A Ga atom (bonded to 4 O at 1.79 to 1.87 Å) in InGaZnO₄ in a low-density amorphous state at 5.24 g/cm³ (defect-free, melt-quenched sample 2) was studied in DFT (r2SCAN) (remark: such values missed their lab check; a learned potential made the glass), where its ⁷¹Ga QCC (C_Q) equals -19.8 MHz and its quadrupolar asymmetry parameter η_Q equals 0.89.
A Ga atom (neighbours O at 1.81, 1.86, 1.88 and 1.96 Å; nearest metal Ga at 3.17 Å; 2.65 Å from the defect) at interstitial H (charge +1; as a hydroxyl; nearest metals Ga at 2.3 Å, Ga at 2.6 Å, Ga at 2.7 Å, Ga at 2.8 Å and Ga at 2.9 Å) in Ga₂O₃ with an amorphous structure was studied in HSE06 on r2SCAN geometries (remark: such values missed their lab check; a learned potential made the glass; includes a lasting rearrangement of the glass), where its ⁷¹Ga QCC (C_Q) equals 25.0 MHz and its quadrupolar asymmetry parameter η_Q equals 0.85.
Within LAK on r2SCAN geometries, a Ga atom (bonded to 4 O; 3.98 Å from the defect) at an O vacancy (charge 0; the missing O was bonded to 1 Ga and 2 Zn; nearest metals Ga at 1.5 Å, Zn at 1.6 Å, Zn at 2.0 Å, Ga at 3.1 Å and Zn at 3.6 Å) in amorphous GaZnO_x (Ga/Zn = 1/2) (remark: such values missed their lab check; a learned potential made the glass; the sign means little, as η is near 1) is found to have a ⁷¹Ga QCC (C_Q) of -19.9 MHz.